DFT results

Pt7Ga2Sn (I4/mmm), (100) surface, 4.0 Å film | HSE06 hybrid DFT (remark: doubtful) | density of electronic states g(E) within roughly 0.2 eV on either side of the Fermi level: 0.274 states/eV per atom
intermetallic HfNb2Mo8 (#12), (001) slab, 6.9 Å thick | HSE06 hybrid DFT | density of electronic states g(E) within roughly 0.2 eV on either side of the Fermi level: 0.607 states/eV per atom
intermetallic MnAuAg (#107) | HSE06 hybrid DFT | density of electronic states g(E) within roughly 0.2 eV on either side of the Fermi level: 0.295 states/eV per atom | spin polarization P close to the Fermi level: -20.92 % | largest atomic spin magnetic moment: 4.351 μB
hafnium titanium silicide HfTi2Si2 (#127) | r2SCAN meta-GGA | density of electronic states g(E) within roughly 0.2 eV on either side of the Fermi level: 0.717 states/eV per atom
tantalum chromium germanide TaCrGe (#189), (10-10) slab, 5.8 Å thick | HSE06 hybrid DFT | density of electronic states g(E) within roughly 0.2 eV on either side of the Fermi level: 0.376 states/eV per atom | spin polarization P close to the Fermi level: -53.80 % | largest atomic spin magnetic moment: 3.061 μB
intermetallic YScPd (#62), (001) slab, 12.5 Å thick | WC | density of electronic states g(E) within roughly 0.2 eV on either side of the Fermi level: 1.246 states/eV per atom
intermetallic Au2Ag3Zn6, (001)-oriented film, thickness t ≈ 10 Å (ordered-cell indices), Pt substitution at the outermost Au sites | HISS | density of electronic states g(E) within roughly 0.2 eV on either side of the Fermi level: 0.266 states/eV per atom
scandium vanadium boride ScV2B6 (#191), (10-10) slab, 18.1 Å thick | DFT (PBEsol) | density of electronic states g(E) within roughly 0.2 eV on either side of the Fermi level: 0.293 states/eV per atom
intermetallic RuNi2Cu2 (#166), (11-20) slab, 6.4 Å thick | DFT (PBEsol) | density of electronic states g(E) within roughly 0.2 eV on either side of the Fermi level: 1.132 states/eV per atom | spin polarization P close to the Fermi level: -19.41 % | largest atomic spin magnetic moment: 0.413 μB
intermetallic MoNi2Zn, (110)-oriented film, approx. thickness 7 Å, Ti instead of the outermost Mo | DFT (PBEsol) | density of electronic states g(E) within roughly 0.2 eV on either side of the Fermi level: 0.829 states/eV per atom
iron hafnium silicide Fe2Hf3Si4 (#12), (010) slab, 3.9 Å thick | DFT (PBEsol) | density of electronic states g(E) within roughly 0.2 eV on either side of the Fermi level: 0.690 states/eV per atom | spin polarization P close to the Fermi level: -16.87 % | largest atomic spin magnetic moment: 1.653 μB
rhodium nickel germanide Rh2NiGe (#225) | DFT (PBEsol) | density of electronic states g(E) within roughly 0.2 eV on either side of the Fermi level: 1.192 states/eV per atom | Fermi velocity averaged over the Fermi surface: 2.057 10⁵ m/s | spin polarization P close to the Fermi level: -56.96 % | GH: 43.18 GPa | modulus of elasticity (Hill average): 122.2 GPa | C11: 249.6 GPa
Sn4S5 (I4/m) | vdW-DF3-opt1 | density of electronic states g(E) within roughly 0.2 eV on either side of the Fermi level: 0.413 states/eV per atom
scandium titanium nitride ScTiN (#62), (100) slab, 8.0 Å thick | r²SCAN+D3(BJ) (remark: doubtful: the cells may differ in a second way, such as a distortion that only some of them made, so their differences needn't come from the stated change) | density of electronic states g(E) within roughly 0.2 eV on either side of the Fermi level: 0.841 states/eV per atom
scandium rhodium selenide Sc7Rh2Se2 (#44), (010) slab, 14.0 Å thick | DFT (PBEsol) | density of electronic states g(E) within roughly 0.2 eV on either side of the Fermi level: 0.974 states/eV per atom
Y5AuTe4 (I4/m) | rMS-RPBEl | density of electronic states g(E) within roughly 0.2 eV on either side of the Fermi level: 0.347 states/eV per atom